- silicon-I, divacancy (V(Si)–V(Si)), total magnetic moment 1 μB for q = -1 and 0 μB for q = -2: DD-r²SCAN (remark: the spin is unsure; may be a broken-symmetry spin state) (−/2−) thermodynamic transition level above the valence band edge 0.90 eV, (−/2−) thermodynamic transition level below the conduction band edge 0.25 eV
- rutile TiO₂ with 2 Ti replaced by Al and 1 oxygen vacancy in a supercell of 16 formula units, IrO₂-clamped (110) epitaxial film, most stable arrangement identified, space group Cm, ideal rutile axis convention with a ≤ b: DFT-LDA (remark: not checked against measurements; the rutile cell can't hold a distortion that may lower it; for one orientation of the dopants; the cell is polar, so this may be a frozen ferroelectric's response; undoped rutile TiO2 comes out much too soft; includes local shifts around the defects) ionic polarization calculated from formal charges 29.5 μC cm⁻²
- overall ALD reaction Mo(CH₂CHCH₂)₄(g) + 6 N₂H₄(g) → Mo(s) + 12 HCN(g) + 16 H₂(g): ωB97M-V with measured sublimation enthalpies (remark: this method missed its lab check) reaction enthalpy ΔH at T = 298 K 8.40 eV
- process RuBr(g) + e⁻ → Ru⁺(g) + Br(g) + 2e⁻: CCSD(T)//ωB97X-D3(BJ) (remark: not checked against measurements; includes a large, rough spin-orbit shift; an atom's spin-orbit lowering may be too small) minimum energy thermochemically required for the reaction at 0 K 10.39 eV
- gaseous SbF2Br, name: bromodifluoroantimony: ωB97M-V//ωB97X-D3(BJ) Br 4p contribution to the orbital from which the electron is removed in vertical ionisation 64 %, Sb 5s contribution to the orbital from which the electron is removed in vertical ionisation 13 %, Sb 5p contribution to the orbital from which the electron is removed in vertical ionisation 12 %, F 2p contribution to the orbital from which the electron is removed in vertical ionisation 10 %, RMS radius of the orbital vacated by vertical ionization 1.9 Å
- Si0.5Ge0.5(100)-(2×1), with one H on each dimer atom, reaction Ge-H* + Si2H6 → Ge-SiH3* + SiH4, 1.22 nm² cell: r²SCAN+rVV10 (remark: not checked against measurements; one random arrangement of the alloy) energy of the adsorbed products relative to the separated reactants -0.59 eV, ΔE, separated reactants → separated products -0.41 eV, desorption energy of the gaseous by-product 0.18 eV
- gas-phase ion-pair formation e⁻ + GeH2Me → GeH2⁺ (as loosely held pieces) + CH3⁻ + e⁻: ωB97M-V//ωB97X-D3(BJ) (remark: not checked against measurements) minimum energy thermochemically required for the reaction at 0 K 10.78 eV
- Pca2₁ HfO₂ with 6.25% Mg on cation sites, compensated by vacancies on 3.12% of O sites, (111)-oriented film at +2% biaxial strain, single Hf₃₀Mg₂O₆₂ special quasirandom structure: DFT-LDA (remark: not checked against measurements) mean static relative permittivity at constant strain 23.9, εzz^S (static, z along the film normal) 24.2, average high-frequency dielectric constant ε∞ 5.00, static dielectric constant along the long a axis at fixed strain 20.7, static dielectric constant along b at fixed strain 25.1, static dielectric constant along the polar c axis at fixed strain 25.7
- amorphous In-Ga-Zn-O (In:Ga:Zn = 2:1:2), In atom (neighbours O at 2.12, 2.14, 2.20 and 2.38 Å; H at 1.74 Å; nearest metal Zn at 3.10 Å; 1.74 Å from the defect) at an O vacancy holding one H (charge -1; as H on metal; the missing O was bonded to 3 In; nearest metals In at 2.1 Å, In at 2.1 Å, In at 2.2 Å, Ga at 3.3 Å and In at 3.3 Å): r²SCAN (remark: such values missed their lab check, which had only other elements; a learned potential made the glass; metals trap two of the electrons, and in HSE06 such forms are almost never as stable as charge +1) C_Q(¹¹⁵In) 259 MHz, asymmetry ηQ of the quadrupole coupling tensor 0.85
- CpH adsorbed on Al-terminated Al3Ta(110): rev-vdW-DF2 (remark: this method missed its lab check) surface binding energy of the adsorbate, Eb (negative if bound) -0.91 eV, E_form using CH₄ gas and H₂ gas as references 5.09 eV
- hexagonal Y₃Ni₇B₂ in P6₃/mmc, r2SCAN-relaxed structure: r²SCAN+SOC Fermi velocity averaged over the Fermi surface 2.78 ×10⁵ m/s
- tetragonal (P42/nmc) HfO2 with Y on 18.8% of the cation sites and compensating vacancies on 4.69% of the O sites, stress-free, one quasi-random Hf26Y6O61 cell: GGA-PBEsol (remark: not checked against measurements; the tetragonal cell is distorted, and is tetragonal only on average; nearer to cubic than to tetragonal) average high-frequency dielectric constant ε∞ 4.97
- substitutional Zr_Hf defect at the (100) 180° domain wall of Pca2_1 Hf₀.₅Zr₀.₅O₂, tetragonal pattern preserved, polar layers aligned, layered cation ordering alternating along c, charge state 0, defect at (0, 0, 0) in the nonpolar parent cell, one defect per 51 Å² of wall area: PBEsol on r²SCAN+rVV10 geometries (remark: not checked against measurements; the fixed cell favours places midway through a step) defect–wall interaction energy, with attraction counted as positive 0.006 eV
- amorphous In-Zn oxide (In:Zn = 2:1), In atom (bonded to 5 O; to 6 O without the defect; 3.79 Å from the defect) at interstitial H (charge -1; as a hydroxyl; nearest metals Zn at 2.5 Å, Zn at 2.6 Å, In at 2.6 Å, In at 2.6 Å and In at 2.8 Å): HSE06 on r²SCAN geometries (remark: such values missed their lab check, which had only other elements; a learned potential made the glass; it may ionize in a larger cell; metals trap two of the electrons, and in HSE06 such forms are almost never as stable as charge +1; includes a lasting rearrangement of the glass) C_Q(¹¹⁵In) 236 MHz
- fluorinated β-Ga₂O₃(010) with 11.6 F/nm², ligand transfer F* + HBr → Br* + HF, which hands Br to a top Ga atom (originally bonded to 3 F and 2 O), 1.37 nm² supercell: transition-state theory on r²SCAN+rVV10 (remark: this method missed its lab check on barriers; the barrier may be largely the molecule's release from another site; the surface is metastable, as it has a lower form) log10 k (k in s⁻¹) at 150 °C, starting from the adsorbed state 11.3, log10 k (k in s⁻¹) at 250 °C, starting from the adsorbed state 11.6, log10 k (k in s⁻¹) at 350 °C, starting from the adsorbed state 11.8
- polar orthorhombic (Pca21) HfO2 with Tm on 12.5% of the cation sites and compensating vacancies on 3.12% of the O sites, stress-free, one quasi-random Hf28Tm4O62 cell: HSE (remark: not checked against measurements) polycrystalline bulk modulus in the Hill approximation 205 GPa, shear modulus (Voigt–Reuss–Hill average) 94 GPa
- Ge–N bond cleavage in Ge(OH)₃-NH₂ (a cluster model of an oxidized germanium nitride surface) by HF₂⁻ in aqueous solution, explicit solvation by 3 further H2O, 1 mol dm⁻³ etchant, by an associative mechanism: LC-ωPBE-D3(BJ)/SMD//B3LYP-D4 (remark: this method missed its lab check) ΔG of the product complex vs. separated reactants (25 °C) -13.0 kJ mol⁻¹
- rutile titania, beryllium-on-titanium substitution (Be(Ti)): HSE (remark: a further charge may be stable) highest stable charge state 2 e, lowest stable defect charge state -2 e
- orthorhombic ordered Hf₀.₅Zr₀.₅O₂ in Cmmm, tantalum at an interstitial site (Taᵢ): G0W0 from r²SCAN + r²SCAN relaxation energies (remark: a lower state may be missing; spin-orbit coupling matters here, and is left out; less sure for a partly filled d or f shell; an unsure finite-size correction; the host's gap may be too narrow; not converged with the cell's size; not checked against measurements) (5+/3+) thermodynamic transition level above the valence band edge 3.40 eV
- NiSi2 in Fm-3m, Pt on Ni's site: r²SCAN (remark: not checked against measurements; the real crystal may never be dilute in its defects) formation energy above that of the most favorable Pt site, at the Ni-rich extreme where the formation energy of a native defect falls to zero 0.40 eV, formation energy above that of the most favorable Pt site, at the Si-rich extreme where the formation energy of a native defect falls to zero 0.00 eV, ΔEf relative to the most stable Pt site (midpoint chemical potentials) 0.00 eV
- aqueous cleavage of the Si-Si bond of SiH2-SiH2 in the ring SiH2(SiH2)4 (a cluster model of amorphous silicon) by F⁻, explicit solvation by 3 further H2O, 1 mol dm⁻³ etchant, by an associative mechanism: PBE0-D3(BJ)/SMD//B3LYP-D4 (remark: this method missed its lab check) ΔG of the product complex vs. separated reactants (25 °C) -13.2 kJ mol⁻¹
- gas-phase reaction Ta(SiH3)Cl4 → Ta(SiH3)Cl3 + Cl: ωB97M-V//PBE0-D3(BJ) ΔH_diss(298 K) of the bond 368.6 kJ mol⁻¹, reaction Gibbs free energy at 298 K and 1 bar 327 kJ mol⁻¹, reaction Gibbs free energy at 500 K and 1 bar 299 kJ mol⁻¹, reaction Gibbs free energy at 700 K and 1 bar 272 kJ mol⁻¹
- amorphous HfO₂ film on amorphous In₃GaZn₂O₈, O atom (bonded to 1 H at 0.97 Å and 2 Hf at 2.18 to 2.25 Å; bonded to the added H; 1.2 Å into the amorphous HfO2 from the interface) at an O vacancy with added H (charge +3; 0.3 Å into the amorphous HfO2 from the interface) in a stack: PBEsol ΔSCF on HSE06 geometries (remark: atoms' shifts narrowly missed their lab check; one small model of the interface; includes a wider rearrangement of the stack; atoms move off their sites; the passivant doesn't stay bonded at the defect) ΔEB(O 1s) relative to the same atom in the defect-free system 2.30 eV, O 1s binding-energy shift excluding final-state screening, vs. the same atom with no defect 1.65 eV, screening part of the defect-induced O 1s core-level shift (same atom, with vs. without the defect) 0.65 eV
- a-SiO₂ (4.1 OH/nm²), reaction O-H* + MoO2Cl2 → O-MoO2Cl* + HCl at a full inhibitor layer of ethanol (bound by EtOH + OH* → C2H5O* + H2O; 3.4 per nm²), 1.45 nm² slab cell, gas phase at 10 Pa: transition-state theory on rev-vdW-DF2//r²SCAN+rVV10 (remark: not checked against measurements; one patch of a glass that a learned potential made; the slab has a lower form; with estimated vibrations) log10 of the net turnover frequency in s⁻¹ at 250 °C, neglecting competing reactions -8.0, log10 of the net turnover frequency in s⁻¹ at 400 °C, neglecting competing reactions -6.5, log10 of the net turnover frequency in s⁻¹ at 550 °C, neglecting competing reactions -5.4
- amorphous InGaZnO4, O atom (neighbours Ga at 1.85 Å (which has 4 O), In at 2.18 Å (6 O), In at 2.26 Å (6 O), In at 2.64 Å (4 O); 2.97 Å from the defect) at an O vacancy (charge +1; the missing O was bonded to 2 In and 1 Ga; nearest metals In at 1.9 Å, In at 2.0 Å, Ga at 2.6 Å, Ga at 2.7 Å and In at 3.5 Å): LAK on r²SCAN geometries (remark: a learned potential made the glass) spin-up minus spin-down s-electron count in the atomic PAW sphere 0.004 electrons, p-orbital spin population in the atom's PAW sphere 0.038 electrons
- surface reaction CH₂CHC* → CHCHC* + H* on the Al-terminated γ-TiAl(110) surface: rev-vdW-DF2 (remark: this method missed its lab check) activation energy (Ea) relative to the adsorbed reactant state 0.72 eV
- reaction HBr + InCl₂(NH₂)(H₂O) → NH₃ + InBrCl₂(H₂O) in aqueous solution, purely implicit solvation in pure water, undissociated molecules at 1 M: r²SCAN-D4/SMD//B3LYP-D4 (remark: checked against only a few measurements) Gibbs free energy of reaction at 25 °C -49.9 kJ mol⁻¹
- aqueous Si(OSiH₃)₃–F + H2O reaction (Si–F cleavage assisted by HF, cluster model of fluorinated SiO₂), explicit solvation by 3 further H2O, 1 mol dm⁻³ etchant, by an associative mechanism: ωB97M-V/SMD//B3LYP-D4 (remark: this method missed its lab check; the change with temperature is unreliable) ΔG‡ at 80 °C (maximum rise in G from the reactants or any prior minimum) 94.1 kJ mol⁻¹, log10 of the Eyring rate constant per bond (s⁻¹) at 80 °C and 1 M etchant -1.1
- gaseous MoCp2Cl2, name: dichlorobis(cyclopentadienyl)molybdenum: r²SCAN-D4//ωB97X-D3(BJ) (remark: not checked against measurements) first vertical ionization energy 6.70 eV, adiabatic ionization potential 6.42 eV, vertical EA 0.36 eV, adiabatic EA (anion relaxes to weakly associated fragments) 1.56 eV, vertical electron detachment energy of the weakly bound anionic fragment complex 3.06 eV
- chlorine incorporated in place of oxygen in an amorphous Ga-Zn-O network (Ga-to-Zn ratio of 1 to 2), O site originally coordinated by Ga (1.85 Å) and three Zn (1.97, 2.02, 2.12 Å), EF at the CBM, referenced to ½Cl₂ and ½O₂: HISS (remark: a learned potential made the glass; not checked against measurements; one site in one model) E_form, charge state +1 2.50 eV
- aqueous oxidation of the Si-Si bond of SiF-Si at a corner of a ten-atom cage cut from silicon and capped with H, as on a (111) face (a cluster model of silicon) by HO2⁻, +3 explicit H₂O, c(etchant) = 1 mol/L, stepwise oxidation, alternative to the most favorable path found: LC-ωPBE-D3(BJ)/SMD//B3LYP-D4 (remark: this method missed its lab check) ΔG‡ at 25 °C (maximum rise in G from the reactants or any prior minimum) 103.9 kJ mol⁻¹
- reaction Rh(acac)(CO)2(g) + 1/2 H2(g) → Rh(s) + CH3CCH(g) + CH2CO(g) + 2 CO(g) + H2O(g), acac: acetylacetonate: r²SCAN+rVV10//rev-vdW-DF2 (remark: this method missed its lab check, putting depositions too far uphill) ΔE_rxn (electronic) 4.76 eV, Gibbs reaction energy at 200 °C, all gases at 1 bar each 1.83 eV, Gibbs reaction energy at 300 °C, all gases at 1 bar each 1.27 eV, Gibbs reaction energy at 400 °C, all gases at 1 bar each 0.71 eV